h-BN in P63/mmc, C on B's site next to N on B's site, at the measured lattice, charge 0, spin 1/2, about C1 symmetry, nucleus: B with 3 N at 1.46 to 1.48 Å, 2.5 Å from the atom with the most spin by DD-PBE0 on HSE06 geometries => ¹¹B isotropic HFCC 13.5 MHz, axial part b of the boron-11 hyperfine tensor (where A∥ = a + 2b) 3.05 MHz, boron-11 quadrupole coupling constant (QCC) 3.32 MHz, integrated spin magnetization in the atom's Voronoi volume 0.046 electrons